DFT results

crystal; symmetry; case; theory; remark; result; experimental value
HgZn3Se2Te2; Pmm2; +0.5% biaxial strain in the (001) plane; r2SCAN; -; "lattice constant a 4.256 Å; lattice constant b 4.275 Å; lattice constant c 12.00 Å; density 6.161 g/cm³; mean distance to the nearest neighbour 2.558 Å; shortest distance from Hg to its first shell of neighbours 2.684 Å"; -
MgCd3S2Se2; No. 38; under biaxial strain of +2.4% in the (010) plane; PBEsol; -; volume 26.4 Å³ per atom; -
LaYNb2O8; C2; -; MACE-MPA-0 (machine-learned potential); without LO-TO splitting; top optical phonon 767 cm⁻¹; -
KLaHfNbO6; No. 216; P = 1.5 GPa; PBE; -; density of states within about 0.2 eV of the Fermi level 0.266 states/eV per atom; -
Cs3MgFe2F9; No. 194; -; r2SCAN; -; net moment 0.00 μB per atom; -
WVO4; No. 119; relaxed from I-4m2; PBE; -; volume 12.2 Å³ per atom; -
Cs3BrI2; No. 139; ε_biax = -2.25% in the (001) plane, all other strains zero; PBEsol; without LO-TO splitting; top optical phonon 83 cm⁻¹; -
copper gallium ditelluride (CuGaTe2); No. 160; -; PBEsol; -; energy of formation -0.20 eV per atom; CuGaTe2 (I-42d): formation enthalpy = -168.2 kJ/mol
HfTa2ZrSi4; No. 25; -; r2SCAN; -; volume 16.9 Å³ per atom; -
Cu2H2OS; No. 6; -; HSE06; -; calculated band gap 1.42 eV; -
Ni3Cu5; No. 10; ε_biax = +1.5% in the (010) plane, all other strains zero; revPBE; -; "energy relative to the unstrained cell 5.688 meV/atom; mean in-plane stress, positive in tension 4.754 GPa"; -
Hf3Co3GeSi2; P-62m; -; WC; -; "density of states within about 0.2 eV of the Fermi level 0.674 states/eV per atom; spin polarisation near the Fermi level 0.71 %; largest spin moment on one atom 0.151 μB"; -
Ga3AlB2N6; No. 8; -; r2SCAN; -; "lattice constant a 11.11 Å; lattice constant b 2.985 Å; lattice constant c 7.000 Å; density 5.063 g/cm³; mean distance to the nearest neighbour 1.700 Å; β of the conventional cell 105.1 °"; -
W3Mo5; No. 5; -; LAK; -; density of states within about 0.2 eV of the Fermi level 0.468 states/eV per atom; -
CoNiSi4; No. 123; -; SevenNet-0 (machine-learned potential); -; volume 13.1 Å³ per atom; -
LaScHf2O7; No. 5; -; PBEsol; -; mean electron mass 0.51 electron masses; -